First-principles data

Within harmonic transition-state theory on optB88-vdW//rev-vdW-DF2, the reaction SiH2OH* → SiHOH* + H* on Ru(10-11) (remark: the same calculation in rev-vdW-DF2 missed its lab check on barriers) is found to have a log₁₀ of the forward rate constant k_f (s⁻¹) at 200 °C of 12.8, a log₁₀ of the forward rate constant k_f (s⁻¹) at 300 °C of 12.8, a log₁₀ of the forward rate constant k_f (s⁻¹) at 400 °C of 12.8 and a log10(k_rev/s⁻¹) at 300 °C, per site at unit coverages of 10.3.